Computed values

tetragonal ordered Ge0.25Si0.75 in #115, Cr substituting for Si (Cr_Si), an ordered alloy, on the 2g site with 2 Si + 2 Ge neighbours at a mean 2.38 Å, with the pure elements as reservoirs by HSE06 (remark: a hybrid suits this metal reservoir poorly; not checked against measurements) -> formation energy with Fermi level in mid gap 2.29 eV, most stable charge with Fermi level in mid gap 0.00 e, formation energy with Fermi level at valence band top (charge 0) 2.29 eV, formation energy with Fermi level at valence band top (charge -1) 3.03 eV
am-InGaZnO4, O atom (bonded to 2 In and 1 Ga at 1.86 to 2.21 Å), defect-free, quenched sample 5 by HSE06 on r2SCAN geometries (remark: such values missed their lab check; a learned potential made the glass) -> quadrupole coupling C_Q of ¹⁷O 4.59 MHz
pristine Cu(111), (cyclopentadienyl)tris(dimethylamido)hafnium adsorbed on a full inhibitor layer of benzenethiol (bound by PhSH → C6H5S* + ½ H2; 5.4 per nm²), less one molecule per cell,, 1.48 nm² cell by r2SCAN+rVV10 (remark: not checked against measurements) -> molecular adsorption energy (negative if bound) -0.69 eV
Mo6LuSe8 Chevrel phase, r2SCAN structure by r2SCAN+SOC -> product ρλ of resistivity and mean free path (constant mean free path, along a) 120 ×10⁻¹⁶ Ω m², product ρλ of resistivity and mean free path (constant mean free path, along c) 25.0 ×10⁻¹⁶ Ω m², product ρλ of resistivity and mean free path (constant mean free path, from the conductivity's mean over directions) 53.0 ×10⁻¹⁶ Ω m²
α-Al2O3, S substituting for O (S_O), net spin 1 μB at charge +1 and 0 μB at charge 0 by r²SCAN (remark: one charge is never the lowest (negative U); from an extrapolated curve; such barriers missed their lab check, and real ones can be far lower) -> classical capture barrier from the configuration-coordinate curves (hole capture at charge 0) 0.00 eV
decomposition of chemisorbed or physisorbed NCH2CHN to surface-bound CH2CHN and N on Al/Ni-terminated NiAl(110) by harmonic transition-state theory on RPBE//rev-vdW-DF2 -> log10 of the forward rate constant in s⁻¹ (200 °C) 0.0, log10 of the forward rate constant in s⁻¹ (300 °C) 2.4, log10 of the forward rate constant in s⁻¹ (400 °C) 4.1, log10 of the backward rate constant in s⁻¹ (300 °C, per site at unit coverages) 3.8
tetragonal (P42/nmc) HfO2 with Ce on 12.5% of the cation sites, clamped to the polar phase's (111) plane at -2% biaxial strain, in its own lowest orientation, one quasi-random Hf28Ce4O64 cell by r2SCAN+rVV10 (remark: the tetragonal cell is distorted, and is tetragonal only on average) -> density 9.897 g/cm³, effective polar phonon frequency 266 cm-1
reaction MoF2(NH2)(g) + e⁻ → MoF2⁻(g) + NH2(g) by CCSD(T)//ωB97X-D3(BJ) (remark: not checked against measurements; a ground state's spin is unsure) -> thermochemical threshold energy at 0 K 2.34 eV
RuO4* → RuO3* + O* on Ru(0001) already carrying 5.9 × 10¹⁴ CO/cm², 1.02 nm² cell by rev-vdW-DF2 -> Ru-O distance in the transition state (breaking bond) 2.28 Å, magnitude of the transition state's imaginary frequency (rigid slab) 104 cm-1, net Bader charge on the adsorbate in the transition state -2.22 e
process e⁻ + Nb(SH)4 → Nb(SH)3 + SH⁻ (dissociative attachment, gas phase) by r2SCAN-D4//ωB97X-D3(BJ) (remark: not checked against measurements) -> thermochemical threshold energy at 0 K 1.31 eV
the reaction ScBr* → Sc* + Br* on Al/Sc-terminated Al3Sc(111) by RPBE//rev-vdW-DF2 -> activation barrier from the adsorbed reactant 1.06 eV
CH3CH(CH3)OH on Mo(110) by optB88-vdW//rev-vdW-DF2 (remark: the same calculation in rev-vdW-DF2 missed its lab check) -> adsorption energy (negative if bound) -1.08 eV, formation energy (against CH4(g), H2O(g) and H2(g)) 1.04 eV